Computed values

Crystal & Space group & Theory & Bulk modulus [GPa] \\
\hline
TiLa$_{2}$PbO$_{6}$ & R-3 & PBEsol & 103 \\